DFT results

Li2BiNbO6 [R-3, no. 148] / LAK / calculated band gap: 1.8 eV
Sn [Pm-3m], at 1 GPa / PBE+D3(BJ) / calculated band gap: 0.0 eV [experimental value: Sn (α) at ambient pressure: band gap = 0.0 eV (0 K, direct)]
Nb3CS2 [P-3m1, no. 164], pressure: 9 GPa / PBEsol / calculated band gap: 0.0 eV
LaAgTa2O7 [I-4m2, no. 119], -3% [110] uniaxial strain / PBE / calculated band gap: 1.3 eV